DFT results

hexagonal Mg2IrSi (P63/mmc) / r2SCAN meta-GGA / resistivity at 300 K 9 μΩ cm